First-principles data

[Tersoff (force field)] SiGe (Ama2): V/N = 21.3 A^3/atom
[GGA-PBEsol] orthorhombic ordered Sr0.5Ca0.5F2 (Imma): V/N = 14.6 A^3/atom
[PET-OMat-S+D3(BJ) (machine-learned potential)] monoclinic AlO7VY2 (Cm) (remark: without LO-TO splitting): highest-frequency Γ mode without LO–TO splitting = 936 cm^-1
[PBE+D3(BJ)] trigonal ordered In0.75Ga0.25Se (P3m1), -1% uniaxial strain along [11-20]: a = 3.952 angstrom, lattice parameter c = 16.59 angstrom, calculated density = 5.437 g/cc, mean nearest-neighbour (NN) spacing = 2.607 angstrom, shortest Ga–neighbor distance in the first coordination shell = 2.530 angstrom, longest Ga–X distance (X = first-shell neighbor) = 2.618 angstrom
[DFT-LDA] orthorhombic ordered ZnIn0.5Al1.5 (Fmm2): DOS within ~0.2 eV of E_F = 0.382 states/eV per atom
[HSE] tetragonal O4TaV (I41md): calculated VBM–CBM gap = 2.76 eV
[r2SCAN+rVV10] monoclinic AsB2N (C2/m) (remark: doubtful: the cells may differ in a second way, such as a distortion that only some of them made, so their differences needn't come from the stated change): V/N = 10.8 A^3/atom
[PBE0] trigonal Pb2SeSnTe2 (P-3m1), +1.2% uniaxial strain along [11-20]: calculated VBM–CBM gap = 1.03 eV